DFT results

formula, symmetry, system, functional, remark, maximum zone-center phonon frequency (no LO-TO splitting) [cm-1]
ordered Hf₀.₅Zr₀.₅SSe, No. 164, -1% biaxial strain in the (0001) plane, PET-OMAD-S+D3(BJ) (machine-learned potential), without LO-TO splitting, 324